Formula & Symmetry & System & measured & Functional & Remark & Result \\
\hline
Zn$_{2}$V$_{3}$O$_{8}$ & P6$_{3}$mc & - & - & r2SCAN+U & - & mass density 4.99 g/cm3; energy above the convex hull of competing phases 35 meV per atom \\
Nd$_{5}$Si$_{3}$N & P6$_{3}$/mcm & - & - & DFT-r2SCAN & - & E$_{f}$ -0.9 eV per atom \\
Ag2HgGeTeSe3 & Cm & - & - & r2SCAN+rVV10 & with most of the surface rearranged & equilibrium crystal shape (ECS) elongation 1.01; flatness of the equilibrium crystal shape 1.1; relative area of the most exposed facet family in the Wulff construction 30 %; ⟨γ⟩_Wulff 0.382 J m-2; nanoparticle formation energy (size 5 nm) -0.099 eV per atom; Wadell sphericity of the Wulff polyhedron 0.93 \\
Ti$_{2}$Ta$_{3}$Mo$_{4}$ & I4/mmm & (103) surface plane & - & DFT-r2SCAN & - & E$_{surf}$ 2.7 J m-2 \\
V$_{4}$Ni$_{2}$N & Fd$\bar{3}$m & - & - & DFT-r2SCAN & - & site magnetic moment (max.) 0.61 μ_B; volume magnetization μ$_{0M}$ 0.00 T; absolute spin polarisation at the Fermi level 0.00 %; energy change from FM to the most stable non-FM ordering -9 meV per magnetic atom \\
TcCd$_{11}$As$_{24}$ & C222 & - & - & r2SCANh & - & total magnetic moment per atom 0.1 μ_B/atom \\
alpha-gallium(III) oxide & - & - & Ga2O3 (C2/m): formation enthalpy -1090 kJ/mol & PBE0 & - & E$_{f}$ -1.9 eV per atom \\
Gd$_{3}$YO$_{6}$ & Ia$\bar{3}$ & - & - & DFT-HSE06 & - & computed lowest direct bandgap 5.32 eV \\
Zr$_{2}$V$_{2}$C$_{3}$ & C2/m & - & - & DFT-PBEsol & - & mass density 6.26 g/cm3; energy above the convex hull of competing phases -8 meV per atom; electronic DOS g(E$_{F}$) 0.42 per eV per atom \\
LaGeS$_{3}$ & P2$_{1}$/c & - & - & DFT-r2SCAN & - & mass density 4.24 g/cm3; energy above the convex hull of competing phases 21 meV per atom; atomization energy per atom 4.79 eV per atom \\
La$_{2}$Zn$_{2}$O$_{5}$ & C2/c & - & - & DFT-r2SCAN & - & total magnetic moment per atom 0.0 μ_B/atom \\
antiperovskite Ti$_{3}$AlC & - & (100) surface plane, sites: 1 & - & RPA, on RPBE's structures & - & adsorption energy ΔE$_{ads}$ of H at the random-phase approximation (RPA) level -0.81 eV \\
Ca$_{3}$Ni$_{3}$Ga$_{8}$ & Immm & (001) surface plane, no spin & - & DFT-r2SCAN & - & E$_{surf}$ 0.9 J m-2 \\
CaLaCoNbO$_{6}$ & Pc & neutral O vacancy (V$_\text{O}$), O-rich & - & r2SCAN+U & - & E$_{form}$ 6.4 eV \\
LiMg$_{24}$Ni$_{7}$O$_{32}$ & P4/mmm & (102) surface plane & - & DFT-r2SCAN & may be polar & E$_{surf}$ 1.8 J m-2 \\
ScGa2 & Imma & - & - & r2SCAN+rVV10 & - & shear modulus μ 58 GPa; Young's modulus of elasticity 143 GPa \\